Compound; Space group; Case; Method; Remark; Result
single In adatom at a close-packed step of W(110); -; -; r2SCAN+rVV10; "this method missed its lab check on barriers; the slab's magnetism may be an artefact"; "terrace migration energy for hopping, upper terrace 0.284 eV; E_d for hopping along the lower side of the step edge 0.288 eV; activation energy for hopping down over the step edge, starting at the upper edge 0.508 eV; ES barrier for descent by hopping, E_saddle(step) − E_saddle(terrace) 0.285 eV"
CH₂CCHCC* on Al/Cu-terminated η2-CuAl(001), Miller indices in the b < c < a setting; -; -; rev-vdW-DF2; this method missed its lab check; formation energy referenced to gas-phase CH₄ and H₂ 6.68 eV
pristine tantalum (110) substrate; -; "surface Ta atom (bonded to 10 Ta, and to Cl and Hf of the adsorbate; level with the adsorbate-free surface's top heavy atom; one of 2 alike) beside the adsorbed product of the step HfCl4 → HfCl3* + Cl*, areal coverage of 0.81 per square nanometer"; r2SCAN+rVV10; the product may have lower forms; "lower end of the Ta–Ta bond-length range 2.75 Å; longest Ta–Ta bond length 3.40 Å; Ta–Cl(ads) bond length 2.69 Å; Ta–Hf(ads) bond length 2.88 Å"
uncovered Al(111) surface; -; "reaction Co(C5H5)(CO)* → Co(C5H5)* + CO* (further dissociation; following CoCp(CO)2 → Co(C5H5)(CO)* + CO*; the grafted Co is bonded to three Al of the surface), cell cross-section 1.10 nm² parallel to the surface"; r2SCAN+rVV10; not checked against measurements; "activation energy barrier (E_a) 0.62 eV; reverse activation energy 0.20 eV"
pristine cobalt (0001) substrate; -; "surface Co atom (bonded to 9 Co, and to C of the adsorbate; 0.4 Å above the adsorbate-free surface's top heavy atom) beside intact adsorbed 1,3-dimethylimidazol-2-ylidene, areal coverage of 1.19 per square nanometer"; RPBE ΔSCF on r2SCAN+rVV10 geometries; "its lab check passed, but had no case like this; its calibration, in a metal, may not carry over; about the mean of a spin-split line"; BE(Co 2p3/2) relative to the Fermi edge with single-line experimental calibration 778.27 eV
bond scission in Al(CH₃)₃* to give Al(CH₃)₂* and CH₃* on Mo(321) with a pre-existing (CH₃)₃CN adlayer of density 3.0 nm⁻²; -; 1.67 nm² of surface per periodic cell; rev-vdW-DF2; "this method missed its lab check on clean surfaces' barriers; it may split as it lands; the layer has a lower arrangement that the search missed; the layer rearranges into a higher form than its reference, and a lower one may exist; the search may have missed a lower arrangement of the layer"; intrinsic activation energy of the surface step, from the adsorbed reactant 0.18 eV
alpha-quartz silicon(IV) oxide; P3₂21; defect pair of a Ga dopant on a Si site and a S dopant on an O site, q = 0, S = 1/2, approximately C1 symmetry; DD-PBE0 on HSE06 geometries; -; "total spin-up minus spin-down population of the Ga atoms -0.01 electrons; total spin-up minus spin-down population of the O atoms 0.12 electrons; total spin-up minus spin-down population of the S atoms 0.88 electrons; total spin-up minus spin-down population of the Si atoms 0.01 electrons"
single tin adatom on a bare InAs(110) surface; -; -; transition-state theory on PBEsol with r2SCAN+rVV10's prefactor; "the same calculation in r2SCAN+rVV10 missed its lab check on barriers; the adatom is metastable, as it's lower once it enters or rearranges the surface"; "site-to-site jump frequency per path along the easiest direction at 25 °C 3400 s⁻¹; site-to-site jump frequency per path along the easiest direction at 100 °C 190000 s⁻¹; site-to-site jump frequency per path along the easiest direction at 250 °C 1.9e+07 s⁻¹; site-to-site jump frequency per path along the easiest direction at 400 °C 2.4e+08 s⁻¹"
antiparallel ZnCl₂/HfS₂ heterobilayer (CdI₂-type ZnCl₂ on top) in AbC BaC stacking; -; bottom-up stacking notation, uppercase anions, strained into a commensurate 1×1 cell; rev-vdW-DF2; not checked against measurements; "energy measured from that of the AbC AcB stacking sequence 7.91 meV per unit cell; interlayer distance between facing atomic planes 3.092 Å; potential step ΔV (upper minus lower vacuum) 48.7 mV; in-plane rigid-layer mode frequency 13.9 1/cm; ω_LBM (rigid layers) 33.7 1/cm"
gaseous GeHCl; -; name: chlorogermylene; binary-encounter-Bethe (BEB) theory on G0W0 levels//ωB97X-D3(BJ); not checked against measurements; "k_iz (Maxwellian, T_e = 2 eV) 2.9e-16 m³/s; k_iz (Maxwellian, T_e = 3 eV) 2.3e-15 m³/s; k_iz (Maxwellian, T_e = 5 eV) 1.4e-14 m³/s; k_iz (Maxwellian, T_e = 10 eV) 6.5e-14 m³/s"
hafnium zirconate; Pc; defect pair of a N dopant on an O site and a Si dopant on a Hf site, polar o-phase, (001) planes stacked Hf/Zr/Hf/Zr, q = +3, O site with 2 × d(Hf–O) of 2.04–2.13 Å and 1 × d(Zr–O) of 2.17 Å; DFT (r2SCAN); such values missed their lab check; "O 1s XPS binding energy shift from the pristine host (initial-state approximation, one atom 2.9 Å away from the defect center) 0.51 eV; O 1s XPS binding energy shift from the pristine host (initial-state approximation, one atom 3.2 Å away from the defect center) 0.50 eV; O 1s XPS binding energy shift from the pristine host (initial-state approximation, one atom 3.5 Å away from the defect center) 0.52 eV; O 1s XPS binding energy shift from the pristine host (initial-state approximation, one atom 3.6 Å away from the defect center) 0.70 eV; O 1s XPS binding energy shift from the pristine host (initial-state approximation, one atom 3.7 Å away from the defect center) 0.41 eV; O 1s XPS binding energy shift from the pristine host (initial-state approximation, one atom 4.0 Å away from the defect center) 0.43 eV"
O/Ru(0001) at θ = 1/4 ML, hcp hollow sites, (2×2); -; band of the antisymmetric C-H stretch of CH3 bonded to Ru (2 modes per cell) at the reacting site after the step InMe3 → InMe2* + Me*, cell covering 1.0 square nanometres; r2SCAN+rVV10; "not checked against measurements; the product may have lower forms"; surface-normal component of the infrared intensity per cell 0.1 km/mol
amorphous indium gallium zinc oxide with an atomic ratio of In:Ga:Zn = 2:1:2; -; "O atom (bonded to 2 In, 1 Ga and 1 Zn; 3.75 Å from the defect) at interstitial H (charge +1; as a hydroxyl; nearest metals Zn at 2.5 Å, In at 2.7 Å, Zn at 2.7 Å, In at 2.8 Å and In at 3.5 Å)"; DFT (r2SCAN); "such values missed their lab check; a learned potential made the glass; includes a lasting rearrangement of the glass"; "nuclear quadrupole coupling constant C_Q of ¹⁷O 1.65 MHz; EFG tensor asymmetry 0.26"
the gas-phase dissociative ionization e⁻ + C6F6 → C6F5 + F⁺ + 2 e⁻; -; parent molecule: hexafluorobenzene; CCSD(T)//ωB97X-D3(BJ); -; minimum energy thermochemically required for the reaction at 0 K 22.53 eV
hydroxylated (001) face of monoclinic-phase HfO₂ with bridge-bonded OH at an areal density of 7.6 nm⁻²; -; "band of the bend of OH bonded to two Hf (the 3rd highest in wavenumber of 3 such; 4 modes per cell), cell covering 1.1 square nanometres"; r2SCAN+rVV10; "such values missed their lab check in r2SCAN+rVV10; less sure, as it couples to atoms that were held"; intensity-weighted harmonic frequency ΣI_iω_i/ΣI_i 629 1/cm
wurtzite AlN; P63mc; Hg on Al's site, charge +1, spin 1, about Cs symmetry, nucleus: Al with 4 N at 1.88 to 1.90 Å, 1.9 Å from the atom with the most spin; r2SCAN on HSE06 geometries; -; "quadrupole coupling constant C_Q(²⁷Al) 4.06 MHz; site spin magnetisation (Voronoi-cell integration) -0.001 electrons"
Ti5Si3; P63/mcm; H trapped at a vacancy of Si; r2SCAN+rVV10 on rescaled r2SCAN geometries; not checked against measurements; "log10 of the vacancy concentration per host atom required to trap 50% of the H at 100 °C -5.7; log10 of the vacancy concentration per host atom required to trap 50% of the H at 400 °C -3.6; log10 of the vacancy concentration per host atom required to trap 50% of the H at 800 °C -2.6"
HfO₂ (polar orthorhombic Pca2₁) doped with Sc on 12.5% of the cation sublattice and charge-balanced by vacancies on 3.12% of O sites; -; film orientation (001), biaxial strain 0%, alloy model: one Hf₂₈Sc₄O₆₂ SQS, domain state: single, tensor axes: 1 = long axis, 3 = P direction from the fluorite reference; DFT-PBEsol; not checked against measurements; "C44 76 GPa; C55 72 GPa; C66 107 GPa"
SiH₃Cl* → SiH₂Cl* + H* on I-precovered, Si-terminated NbSi₂(10-12) (5.2 I/nm²); -; 1.53 nm² of surface per periodic cell; optB88-vdW//rev-vdW-DF2; not checked against measurements; reaction energy at infinite separation of the adsorbed species -0.42 eV
rutile GeO2; P42/mnm; As on Ge's site next to As on Ge's site, charge +1, spin 1/2, about C2v symmetry, nucleus: O with 2 As at 1.81 to 2.01 Å and 1 Ge at 1.95 Å, 2.01 Å from the atom with the most spin, mean of 2 alike; r2SCAN on HSE06 geometries; "this charge is never the stable one; in a test radical the isotropic part was over 25% off the all-electron value"; "¹⁷O isotropic hyperfine coupling constant -120 MHz; uniaxial hyperfine constant b of the oxygen-17 nucleus (A∥ = a + 2b) -13.3 MHz"
cubic tantalum(IV) carbide; Fm-3m; Ir in an interstitial position; optB86b-vdW on r2SCAN geometries; "not checked against measurements; it pushes an atom of C off its site"; solution energy of Ir relative to bulk Ir 9.08 eV
wurtzite gallium mononitride; P6₃mc; defect pair of an As dopant on a N site and H in an interstitial position, charge 0, spin 1/2, about Cs symmetry, nucleus: N with 4 Ga at 1.93 to 1.97 Å, 1.97 Å from the atom with the most spin; PBEsol on HSE06 geometries; this charge is never the stable one; "isotropic part of the nitrogen-14 hyperfine tensor 33.7 MHz; axial part b of the ¹⁴N hyperfine interaction (A∥ = a_iso + 2b) 2.50 MHz; quadrupolar coupling constant C_Q for nitrogen-14 0.30 MHz; site spin magnetisation (Voronoi-cell integration) 0.063 electrons"
InGaZnO₄ quenched into the amorphous state at 3 K ps⁻¹; -; "In atom (neighbours O at 2.07, 2.11, 2.13, 2.20, 2.39 and 2.40 Å; nearest metal Zn at 2.84 Å; 5.5 Å from the defect) at an O vacancy with one H 2.8 Å away (charge 0; as H on metal; the missing O was bonded to 1 Ga and 3 Zn; the metals nearest to the vacant site are Zn at 1.9 Å, In at 2.2 Å, Zn at 2.6 Å, Zn at 2.7 Å and Zn at 3.1 Å)"; DFT (r2SCAN); "not checked against measurements; a learned potential made the glass; it may ionize in a larger cell; this method's Ga and In couplings were 30 to 70% too small in two measured radicals; the isotropic part lacks core polarization; this form is never the stable one in HSE06"; "¹¹⁵In isotropic hyperfine coupling constant 74.0 MHz; principal ¹¹⁵In hyperfine coupling constant of least magnitude 72.3 MHz; A_mid(¹¹⁵In) (hyperfine principal value of intermediate magnitude) 72.4 MHz; ¹¹⁵In A-tensor principal value (largest by absolute value) 77.5 MHz"
tetragonal GaAlSb₂ (gallium aluminum antimonide); P-4m2; Bi dopant on a Sb site, ordered alloy, under the most favorable growth conditions for the defect, Δμ_Bi = 0 eV and Δμ_Sb = -0.41 eV relative to the elemental phases; r2SCAN+rVV10 with HSE06 band edges; not checked against measurements; "formation energy at the VBM for charge state 0 0.10 eV; midgap formation energy 0.10 eV"
gas-phase dissociation Ni(Me-amd)2 → Ni(Me-amd) + Me-amd; -; Me-amd: N,N'-dimethylacetamidinato; r2SCAN-D4//ωB97X-D3(BJ); not checked against measurements; bond strength (BDE, 0 K) 3.85 eV
aqueous species Mn(C₂H₇O₇P₂)(H₂O)₄⁺; -; "octahedral, sextet, ligand bound by 2 phosphoryl O, protonated at alcohol O and phosphoryl O ×3; ligand, in any protonation state: 1-hydroxyethane-1,1-diphosphonate"; B3LYP-D4/C-PCM with no outer waters; -; maximum harmonic frequency ω_max 3834 1/cm
amorphous InGaO_x (In/Ga = 1/5); -; "In atom (bonded to 6 O; 3.60 Å from the defect) at interstitial H (charge -1; as H on metal; nearest metals Ga at 1.5 Å, In at 2.3 Å, Ga at 2.3 Å, Ga at 3.5 Å and Ga at 3.5 Å)"; DFT (r2SCAN); "not checked against measurements; a learned potential made the glass; usually not the lowest form at this charge; includes a lasting rearrangement of the glass; without the cell's charged background, about 0.2 eV higher per unit of positive charge; with the core hole its sign may differ"; "In 1s binding energy shift in the initial-state approximation, relative to the In mean in the pristine film -0.66 eV; initial-state In 1s core-level binding energy shift relative to the same atom in the defect-free structure -0.08 eV"
gaseous RuCpMe(CO); -; name: carbonyl(cyclopentadienyl)(methyl)ruthenium; G0W0@ωB97X-D3(BJ)//ωB97X-D3(BJ); not checked against measurements; "BE of occupied level 7 (levels counted from the highest, degeneracies grouped) 13.3 eV; BE of occupied level 8 (levels counted from the highest, degeneracies grouped) 13.6 eV; BE of occupied level 9 (levels counted from the highest, degeneracies grouped) 14.1 eV; BE of occupied level 10 (levels counted from the highest, degeneracies grouped) 14.5 eV; BE of occupied level 11 (levels counted from the highest, degeneracies grouped) 15.0 eV; BE of occupied level 12 (levels counted from the highest, degeneracies grouped) 15.0 eV"
SiH₃N(CH₃)₂ adsorbed on the N(CH₃)₂-precovered Si-terminated NiSi₂(111) surface (3.5 N(CH₃)₂/nm²); -; 1.15 nm² of surface per periodic cell; RPBE//rev-vdW-DF2; the same calculation in rev-vdW-DF2 missed its lab check on clean surfaces; surface binding energy of the adsorbate, E_b (negative if bound) 0.49 eV
AlH(CH₃)₂* dissociation to Al(CH₃)₂* and H* on the Al/Ir-terminated IrAl(110) surface at a preadsorbed Cl coverage of 7.8 nm⁻²; -; 1.02 nm² of surface per periodic cell; rev-vdW-DF2; "this method missed its lab check on clean surfaces' barriers; the saddle has no imaginary mode on a rigid slab; the layer rearranges into a higher form than its reference, and a lower one may exist; the saddle is mainly another motion than the bond's breaking"; activation barrier for the back reaction starting from separately adsorbed products 0.60 eV
amorphous indium gallium zinc oxide with an atomic ratio of In:Ga:Zn = 1:3:2; -; "O atom (bonded to 1 In, 1 Ga and 1 Zn; 3.42 Å from the defect) at an O vacancy with one H 3.8 Å away (charge -1; as H on metal; the missing O was bonded to 3 Ga; the metals nearest to the vacant site are Ga at 1.4 Å, In at 2.1 Å, Zn at 2.4 Å, Ga at 3.3 Å and Ga at 3.4 Å)"; HSE06 on r2SCAN geometries; "such values missed their lab check; a learned potential made the glass; metals trap two of the electrons, and in HSE06 such forms are almost never as stable as charge +1"; nuclear quadrupole coupling constant C_Q of ¹⁷O 4.36 MHz
amorphous In-Ga-Zn oxide (In:Ga:Zn = 1:1:4); -; "H on metal at an O vacancy holding one H (charge -1; with two electrons trapped on metals)"; DFT (r2SCAN); "such values missed their lab check, which had only other elements; a learned potential made the glass; most sites may ionize in a larger cell; some sites include a lasting rearrangement of the glass; most sites are probably less stable than at charge +1"; "mean magnitude of the ²H quadrupolar coupling constant C_Q over 22 sites 0.060 MHz; smallest ²H NMR quadrupolar coupling magnitude C_Q in a set of 22 sites 0.032 MHz; max abs(C_Q) for ²H over 22 sites 0.083 MHz; 1σ scatter of absolute ²H C_Q values over 22 sites 0.015 MHz; mean magnitude of the nuclear quadrupole coupling constant C_Q of ²H over the 5 sites bonded to 1 Ga and 1 Zn 0.065 MHz; mean magnitude of the nuclear quadrupole coupling constant C_Q of ²H over the 3 sites bonded to 1 In and 1 Zn 0.053 MHz"